Computed values

amorphous In-Ga-Zn-O (In:Ga:Zn = 10:1:1), Ga atom (bonded to 4 O; 3.12 Å from the defect) at an O vacancy holding two H (charge 0; as two H on metals; the missing O was bonded to 3 In; nearest metals In at 1.7 Å, In at 2.3 Å, In at 2.3 Å, In at 3.1 Å and In at 3.6 Å) by r²SCAN (remark: not checked against measurements; a learned potential made the glass; with the core hole its sign may differ) → Ga 1s BE shift (initial state only) vs. mean Ga BE of the defect-free film -0.19 eV, initial-state Ga 1s core-level binding energy shift relative to the same atom in the defect-free structure 0.01 eV
Ru_Al defect 4.9 Å beneath the Al/Sc-terminated (111) surface of Al3Sc by RPBE on rescaled rev-vdW-DF2 geometries (remark: the same calculation in rev-vdW-DF2 missed its lab check on pure metals) → Ru_Al defect formation energy with chemical potentials from solid Ru and solid Al -0.17 eV
attack of HF2⁻ on Si(OH)3-CH2SiH3 (a cluster representing SiC or SiCO) with Si–C cleavage in water, microsolvated by 4 extra waters, 1 mol/L etchant, associative route by ωB97M-V/SMD//B3LYP-D4 (remark: this method missed its lab check) → Gibbs free energy barrier at 25 °C (largest rise from the reactants or any preceding minimum) 142.9 kJ/mol, log10 of the pseudo-first-order Eyring rate constant per bond in s⁻¹ at 25 °C and 1 mol/L etchant -12.2, log10 of the bimolecular Eyring rate constant per bond (L mol⁻¹ s⁻¹, 25 °C, dilute limit) -12.2
short-circuited TiN(111)/Hf0.5Zr0.5O2(001)/TiN(111) capacitor with a polar Pca2_1 film and Ti-terminated electrodes, abrupt monodomain MFM stack, ordered alloy of 10 cation layers, rs-TiN strained to the ferroelectric's lattice, P with respect to cubic fluorite by r2SCAN+rVV10 (remark: not checked against measurements; the film became distorted at an interface) → out-of-plane polarization at the film center normalized to the bulk value 93 %
bare W(110) versus amorphous Si3N4 with surface densities of 4.3 nm⁻² NH2 and 4.3 nm⁻² NH, initial uptake of HfCl4 after the inhibitor dichlorodimethylsilane (100 Pa; a layer with a one-molecule gap in each cell wherever it stays), precursor supplied at 10 Pa by transition-state theory on rev-vdW-DF2//r2SCAN+rVV10 (no better than guessing on published processes) (remark: this method missed its lab check on sticking probabilities; first steps on ideal surfaces, not a film's selectivity; one patch of a glass that a learned potential made; the limits are for a further step that takes 1 s or no time; the slab has a lower form; this approach missed its lab check on selectivity; uptake on Si3N4 is rough; uptake on W(110) may be too high) → lower bound on the uptake rate on W(110) relative to that on Si3N4 at 150 °C, as log10 0.0, upper bound on log10 of the uptake-rate ratio, W(110) to Si3N4, at 150 °C 3.0
amorphous GaF3, reaction Ga* + 3 F* + 3 Hacac(g) → Ga vacancy + Ga(acac)3(g) + 3 HF(g) at a top Ga atom (originally bonded to 5 F), 1.39 nm² cell by RPBE//r2SCAN+rVV10 (remark: r2SCAN+rVV10 missed its lab check on which materials etch; one site of one small amorphous model) → total reaction energy per atom removed 1.52 eV
SiO2(101) (α-cristobalite, 4.9 single silanols per nm² as prepared) after adsorption of HF to a coverage of 0.6 per nm², 1.63 nm² surface cell by r2SCAN+rVV10 → number of back bonds broken in the simulation cell 0.0
gas-phase reaction Al(EtCp) → Al(CH3) + cyclo[C(CH2)CHCHCHCH] by PBE0-D3(BJ) → magnitude of the imaginary frequency at the transition state 382 1/cm, C–C distance at the transition state (breaking bond) 2.281 angstrom, stretched Al-C bond length in the TS geometry (bond breaking) 2.395 angstrom, d(Al–C) at the transition state for the incipient bond 2.222 angstrom
amorphous In-Ga oxide (In:Ga = 3:1), Ga atom (bonded to 4 O; 2.20 Å from the defect) at an O vacancy holding two H (charge +2; as one H on metal and a hydroxyl; the missing O was bonded to 1 In and 2 Ga; nearest metals Ga at 1.7 Å, Ga at 2.2 Å, In at 2.4 Å, In at 3.2 Å and Ga at 3.4 Å) by LAK on r2SCAN geometries (remark: such values missed their lab check; a learned potential made the glass; includes a lasting rearrangement of the glass) → C_Q (e²qQ/h) of ⁷¹Ga 36.9 MHz
gaseous 4-CF3C6H4NH2, name: 4-(trifluoromethyl)aniline by PBE0-D3(BJ)//ωB97X-D3(BJ) → vertical ionization energy 8.27 eV, adiabatic ionization energy 7.96 eV
gas-phase reaction HfCl3(NEtMe) → HfCl2(NEtMe) + Cl by a collision-limit estimate on ωB97M(2)//PBE0-D3(BJ) (remark: not checked against measurements) → common logarithm of an upper bound on the high-pressure-limit rate constant in s⁻¹ at 200 °C -39.9, common logarithm of an upper bound on the high-pressure-limit rate constant in s⁻¹ at 300 °C -30.0, common logarithm of an upper bound on the high-pressure-limit rate constant in s⁻¹ at 400 °C -23.0
noncentrosymmetric orthorhombic Pca2₁ polymorph of HfO2, (101) film, 0% biaxial strain, homogeneous switching via Pbcm with O crossing the cation planes by r2SCAN+rVV10 (remark: not checked against measurements) → energy barrier to polarisation reversal, ΔEb 173.2 meV per formula unit, c-axis spontaneous polarization, half the polarization change on switching 68.1 μC/cm², Ps (⊥ film plane) 49.0 μC/cm²
reaction H2* + Cl* → HCl* + H* on Mo/Si-terminated tetragonal MoSi2(110) by RPBE//rev-vdW-DF2 (remark: not checked against measurements) → ΔEr (each adsorbed species calculated separately) 1.30 eV
Ge(100)-(2×1), with one H on each dimer atom, reaction Ge-H* + SiH3Me → Ge-SiH2Me* + H2 (SiH3Me = methylsilane), 1.28 nm² cell, gas at 10 Pa by transition-state theory on r2SCAN+rVV10 (remark: this method missed its lab check on sticking probabilities; other bonds change too) → Arrhenius activation energy of the surface reaction starting from the adsorbed state at 250 °C 1.69 eV, log10(ν / s⁻¹) of the reaction out of the adsorbed state at 250 °C 11.7, log k (base 10, k in s⁻¹) for the surface reaction from the adsorbed state at 250 °C -4.6, lg(k_rev/s⁻¹), T = 250 °C -8.0, log10 γ (γ = reaction probability per collision) at 250 °C -18.1
amorphous WO3 with 4.1 OH per nm² (a model of tungsten's native oxide), aniline adsorbed, 1.46 nm² cell, gas at 10 Pa by transition-state theory on ωB97M-V//r2SCAN+rVV10 (remark: not checked against measurements; one patch of a glass that a learned potential made) → base-10 logarithm of the equilibrium fractional coverage of the intact adsorbate at 250 °C, without reactions -4.0
Ni3Al (trinickel aluminide) [Pm-3m], one H atom captured by the Al monovacancy, 5 Ni adjacent to H, one Ni atom relocated from its regular position to one of the Al sites by r2SCAN+rVV10 on rescaled r2SCAN geometries (remark: not checked against measurements; run without spin, though r2SCAN would give the crystal moments; run without spin, though it lies lower with spin) → interstitial H–vacancy binding energy without zero-point correction (positive = attractive) 0.18 eV, H–vacancy binding energy (relative to interstitial H, positive for attraction, with r2SCAN ZPE correction) 0.18 eV
gas-phase ion-pair formation e⁻ + AlCpCl2 → AlCl2⁻ + Cp⁺ + e⁻ by PBE0-D3(BJ)//ωB97X-D3(BJ) (remark: not checked against measurements) → thermochemical threshold at 0 K 9.38 eV
the gas-phase dissociative ionization e⁻ + RuS3 → RuS2⁺ (rearranged) + S + 2 e⁻ by r2SCAN-D4//ωB97X-D3(BJ) (remark: not checked against measurements; the double hybrid and the other functionals disagree) → thermochemical threshold at 0 K 12.42 eV
aqueous cleavage of the Si-H bond of Si(BH3⁻)(SiH3)(OH)-H (a cluster model of silicon with boron) by OH⁻, microsolvated by 3 extra waters, 1 mol/L etchant, associative route by LC-ωPBE-D3(BJ)/SMD//B3LYP-D4 (remark: this method missed its lab check; continuum solvation is poor at so high a charge) → Gibbs free energy barrier at 25 °C (largest rise from the reactants or any preceding minimum) 85.1 kJ/mol, log10 of the pseudo-first-order Eyring rate constant per bond in s⁻¹ at 25 °C and 1 mol/L etchant -2.1
conversion of adsorbed CH2C and adsorbed oxygen into adsorbed CHC and adsorbed OH on Mo(321) by rev-vdW-DF2 → stretched C-H bond length in the TS geometry (bond breaking) 1.59 angstrom, d(H–O) at the transition state for the incipient bond 1.30 angstrom, magnitude of the TS imaginary frequency with the slab atoms held fixed 1448 1/cm, q_ads(TS), net Bader charge -2.24 e, ZPE correction to Ea,fwd -0.16 eV
TiCpCl adsorbed on N/Ti-terminated TiN(100) by rev-vdW-DF2 → Bader net charge Q_ads -0.03 e, adsorption-induced work function shift Δφ for a surface area of 1.07 nm² per adsorbate 0.32 eV, highest harmonic wavenumber of the adsorbate 3153 1/cm
C [Fd-3m], Ag on C's site, in its lowest form at each charge by HSE06 (remark: the spin is unsure) → lowest principal elastic dipole moment at charge -1 and EF = Ev (positive sign: defect expands the lattice) 37.0 eV, intermediate principal value of the elastic dipole tensor (positive = expansive) for charge state -1, Fermi level at the VBM 37.0 eV, maximum principal elastic dipole, charge -1, EF − E_VBM = 0 (positive for expansion) 50.8 eV
TaB2 (tantalum diboride) [P6/mmm], one H atom captured by the B monovacancy, hydrogen with 3 Ta and 4 B in its coordination shell by RPBE on rescaled r2SCAN geometries (remark: not checked against measurements; the real crystal is probably full of vacancies, unlike this ideal one) → interstitial H–vacancy binding energy without zero-point correction (positive = attractive) 1.52 eV, H–vacancy binding energy (relative to interstitial H, positive for attraction, with r2SCAN ZPE correction) 1.53 eV
gaseous AlClI, name: chloroiodoaluminium by ωB97X-D3(BJ) → vibrational zero-point energy 0.062 eV